Calculated properties

We ran hybrid DFT (HSE06) on MgZnC (space group P3m1) ((3+3) SL) and found that its computed energy band gap is 1.20 eV.
We ran PBEsol+DMFT on MoNi₃ (space group Pm3̄m) and found that its computed energy band gap is 0.00 eV.
We ran hybrid DFT (HSE06) on MgPtGa (space group P6₃/mmc) and found that its computed energy band gap is 0.00 eV.
When Mn₂CoIn (space group F4̄3m) is calculated with TASK (remark: not the ground state), the computed energy band gap is 0.00 eV.
When ordered Nb₂Se₁.₅S₁.₅ (space group P1̄) ((2+2) SL) is calculated with HSEsol+SOC, the computed energy band gap is 0.00 eV.
When LuSe₂ (space group P4/nmm) is calculated with DFT (r2SCAN), the computed energy band gap is 0.00 eV.
We ran HISS on hcp Al and found that its computed energy band gap is 0.00 eV. Experiment gives Al (phase not stated) a band gap of 0 eV (a metal, no gap).
When Ti₂Mo₂GeSi (space group P4mm) is calculated with DFT (r2SCAN), the computed energy band gap is 0.00 eV.
When CsNiS₂ (space group R3̄m) is calculated with DFT (r2SCAN), the computed energy band gap is 0.00 eV.
We ran DFT (LDA) on Rh₃Ir (space group I4/mmm) and found that its computed energy band gap is 0.00 eV.
When Pt₃Mg₂In (space group P4/mmm) is calculated with HSE12, the computed energy band gap is 0.00 eV.
When Cu₂SiGeAs₂S₂ (space group R3m) ((1+1) SL) is calculated with SCAN+rVV10, the computed energy band gap is 0.00 eV.
When GeBr2 (space group P-3m1) is calculated with hybrid DFT (HSE06), the computed energy band gap is 2.93 eV.
We ran hybrid DFT (HSE06) on Sr₄SeSTe₂ (space group Pmm2) and found that its computed energy band gap is 2.48 eV.
When ZnInPO (space group Pmc2₁) is calculated with WC, the computed energy band gap is 0.00 eV.
We ran DFT-PBEsol on CaBrCl (space group Cmmm) ((1+1) SL) and found that its computed energy band gap is 4.71 eV.
We ran AM05 on Co₂ZrSiGe (space group Cmmm) ((1+1) SL) and found that its computed energy band gap is 0.00 eV.
When GaBiSe (space group C2/m) is calculated with HSEsol, the computed energy band gap is 0.78 eV.
We ran MS2 on Al₂NbVO₈ (space group F4̄3m) ((1+1) SL) and found that its computed energy band gap is 3.13 eV.
We ran hybrid DFT (HSE06) on Cd₂TeSSe₄ (space group C2/m) ((2+2) SL) and found that its computed energy band gap is 0.00 eV.
We ran r2SCAN+D3(BJ) on Zr₄Ag (space group I4/mmm) and found that its computed energy band gap is 0.00 eV.
We ran hybrid DFT (HSE06) on Fe₃Pd₂Pt₂Ni (space group I4mm) ((1+1) SL) and found that its computed energy band gap is 0.00 eV.
We ran PBEsol+DMFT on Co₆NiPt (space group P4/mmm) ((1+1) SL) and found that its computed energy band gap is 0.00 eV.
When ordered Sn₀.₁₂₅Ge₀.₁₂₅Si₀.₇₅ (space group I4̄) ((3+3) SL) is calculated with revPBE0, the computed energy band gap is 1.67 eV.